Computed values

## Rb2NaRhBr6, (10-10) film, about 13 Å thick (on the ordered crystal's own axes), with K for the outermost Rb
PBEsol results
electron affinity: 3.82 eV

## (100) orthorhombic La3Co surface (Pnma, orthorhombic), 6.9 Å thick film
r2SCAN results
surface energy: 0.89 J/m2

## tetragonal BaRhPtIn2 (P4/nmm, tetragonal), neutral rhodium-site vacancy, 30-atom host supercell
r²SCAN+SOC results
density of states within about 0.4 eV of the Fermi level: 0.503 states/eV per atom

## monoclinic Pt10GeSi4 (C2/m, monoclinic)
r²SCAN+SOC results
density of states within about 0.4 eV of the Fermi level: 0.262 states/eV per atom

## tetragonal In6GaBi (P4/mmm, tetragonal), neutral gallium self-interstitial, relative to the pure elements, supercell of 32 atoms
PBEsol results
formation energy: 0.60 eV

## Au4Ag4Sn (I4/mmm), neutral Ag vacancy, 27-atom cell, from the pure elements
PBEsol results
formation energy: 0.74 eV

## cubic WCr (Pm-3m, cubic), tungsten-site vanadium, doped with 25% vanadium
PBEsol results
density of states within about 0.4 eV of the Fermi level: 0.575 states/eV per atom

## tetragonal CaRhBi2 (P4/nmm, tetragonal), bismuth-site lead (8-fold site), 1 of 16 replaced
PBEsol results
density of states within about 0.4 eV of the Fermi level: 0.585 states/eV per atom

## monoclinic Nb3CoRh2 (C2/m, monoclinic)
MACE-MPA-0 (machine-learned potential) results
highest zone-centre vibration of the computed cell: 218.0 cm⁻¹
energy of mixing from NbRh and NbCo in the P2/m structure: 19.34 meV/atom

## monoclinic Sr4Cu4Si7Ge (Cm, monoclinic)
r2SCAN results
density of states within about 0.4 eV of the Fermi level: 0.273 states/eV per atom
highest zone-centre vibration of the computed cell: 400.4 cm⁻¹

## monoclinic IrSnS4 (C2/m, monoclinic)
LDA results
density of states within about 0.2 eV of the Fermi level: 0.735 states/eV per atom

## hexagonal Y2CuGeBi (P63/mmc, hexagonal), neutral copper-site vacancy, 30-atom host supercell
HISS results
density of states within about 0.4 eV of the Fermi level: 0.115 states/eV per atom